Task: estimate the v2-sregTM result for a (100)-oriented surface of Bi1 Ca2 Pd2 (P4/mbm) (11.6 Å thick film) (remark: doubtful).
Answer: density of states within about 0.2 eV of the Fermi level 0.428 states/eV per atom

Q: What does rMS-RPBEl give for Al6 As4 B1 Ga1 N4 (P1) (remark: doubtful: it includes the strain energy of another functional's geometry)?
A: The formation energy is -0.46 eV per atom.

Q: What does PBEsol give for PbCdZn2Se4 (I-4)?
A: The formation energy is -0.50 eV per atom.

Task: estimate the PBEsol+D3 result for Ba2 Bi1 Lu1 O6 (C2/m).
Answer: theoretical gap between filled and empty levels 1.655 eV

Task: estimate the MS-B86bl result for FePt2 (I4/mmm).
Answer: magnetic moment 1.24 μB per atom

Q: What does LDA give for Au4 Y1 Zn3 (R-3m)?
A: The density of states within about 0.2 eV of the Fermi level is 0.386 states/eV per atom.

Task: estimate the WC result for O8 Ti1 V3 (Immm).
Answer: magnetic moment 0.25 μB per atom

Q: What does HSE06 give for Au incorporated on the Cu sublattice (AuCu) in Al1 Cu1 Ga2 Sr1 (I-4m2) (1/5 substitution)?
A: The density of states within about 0.4 eV of the Fermi level is 0.303 states/eV per atom.

Q: What does r²SCAN give for Nb2 Pt1 Zr1 (Ama2)?
A: The volume is 18.1 Å³ per atom.

Q: What does MACE-MPA-0 (machine-learned potential) give for a neutral Ni interstitial in Hf2Ni2Si3 (P21/m) (28-atom cell, from the pure elements)?
A: The formation energy is 1.80 eV.

Task: estimate the rev-vdW-DF2 result for Bi incorporated on the Te sublattice (BiTe) in S2 Sn3 Te2 (P-1) (1/10 substitution).
Answer: density of states within about 0.4 eV of the Fermi level 0.371 states/eV per atom

Q: What does PBEsol give for a (10-10)-oriented surface of Ag1 In1 (P6/mmm) (8.2 Å thick film) (remark: doubtful)?
A: The density of states within about 0.2 eV of the Fermi level is 0.340 states/eV per atom.

Q: What does PBEsol give for Al1 Rb1 Se2 (C2/c)?
A: The formation energy is -1.12 eV per atom.

Task: estimate the r²SCAN result for a sheet of W3MoS4Te4.
Answer: lattice constant a 3.369 Å, lattice constant b 11.63 Å and height between the outermost atoms 3.673 Å

Task: estimate the r²SCAN+D3(BJ) result for Cl incorporated on the O sublattice (ClO) in O6 Ru2 Sr1 (P-31m) (1/18 substitution) (remark: doubtful: the cells may differ in a second way, such as a distortion that only some of them made, so their differences needn't come from the stated change).
Answer: substitution energy -0.85 eV

Q: What does HSE06 give for the (001) surface of SrPtIn (P213) (10.5 Å film) (remark: doubtful: it includes the strain energy of another functional's geometry)?
A: The surface energy is 0.75 J/m².

Task: estimate the EAM (force field) result for the (001) surface of FeCu8 (I4/mmm) (7.1 Å film) (remark: not the ground state).
Answer: surface energy 1.55 J/m²

Task: estimate the r²SCAN result for Ca incorporated on the Na sublattice (CaNa) in F1 Na1 Ni1 O4 S1 (C2/c) (1/4 substitution) (remark: not the ground state).
Answer: net spin moment of the cell 7 μB and largest spin moment on one atom 1.546 μB

Q: What does PBEsol give for a (10-10) film of cesium bromide (CsBr) (~13 Å thick, outermost Cs replaced by Rb)?
A: The electron affinity is 1.19 eV.

Task: estimate the LDA result for a (110) film of Sr3Zn2Sn4 (about 9 Å thick (on the ordered crystal's own axes), with Si for the outermost Sn).
Answer: density of states within about 0.2 eV of the Fermi level 0.406 states/eV per atom

Q: What does vdW-DF2 give for Zn incorporated on the Pt sublattice (ZnPt) in Ag3 Pt1 (Pm-3m) (1/8 substitution)?
A: The density of states within about 0.4 eV of the Fermi level is 0.265 states/eV per atom.

Q: What does PBEsol give for Al1 Mo1 V4 (P4/mmm) (remark: doubtful: the average over energy may be far from the value at the Fermi level itself, and can even change the other way)?
A: The density of states within about 0.4 eV of the Fermi level is 0.974 states/eV per atom.

Q: What does HSE06 give for a (110) film of Mn1 N3 Sr1 Zr1 (thickness t ≈ 9 Å (ordered-cell indices), Pb substitution at the outermost Sr sites) (remark: doubtful)?
A: The ionization energy is 3.36 eV.

Task: estimate the PBEsol result for Ag3 Au7 (C2/m).
Answer: formation energy -0.05 eV per atom